Simulation summary

Al3Ru2 (space group I4/mmm, tetragonal), C interstitial, C at the most stable site, with 2 Al and 4 Ru neighbors, relative to diamond | PBEsol on rescaled r²SCAN geometries (remark: not checked against measurements) | dissolution energy neglecting zero-point vibrations: 1.61 eV
CuAl2 (space group I4/mcm), Os on Cu's site, rich limits set by the pure elements or spontaneous vacancies, ignoring other compounds | PBEsol on r²SCAN geometries (remark: not checked against measurements) | heat of solution of bulk osmium at the Cu-rich limit: -0.29 eV | heat of solution of bulk osmium at the Al-rich limit: -0.82 eV
Rh interstitial in a-LaAlO3, net charge +2, Fermi energy at midgap, cell average over ground-state sites | PBEsol on r²SCAN geometries (remark: not checked against measurements; a learned potential made the glass) | dissolution energy relative to bulk Rh: 2.66 eV | solution energy (atomic Rh reference): -4.01 eV
TiSi (space group Pnma, orthorhombic), La substituting for Si, Δμi ≤ 0 and vacancy E_f ≥ 0 as the only bounds on the rich limits, no limits from other compounds | optB86b-vdW on r²SCAN geometries (remark: not checked against measurements) | heat of solution of bulk lanthanum at the Ti-rich limit: 3.27 eV | heat of solution of bulk lanthanum at the Si-rich limit: 4.81 eV